When near-interfacial V_O defect with one N atom added, a-SiO2 on a-InGaZnO4 (depth in a-InGaZnO4 = 1.3 Å, relative to interface 1) is calculated with HISS (remark: one site in one model; the passivant doesn't stay bonded at the defect; includes a wider rearrangement of the stack; an unsure charge correction; the same calculation in HSE06 missed its lab check), the +5/0 CTL referenced to the VBM of amorphous InGaZnO4 is 2.43 eV and the +4/0 CTL referenced to the VBM of amorphous InGaZnO4 is 2.43 eV.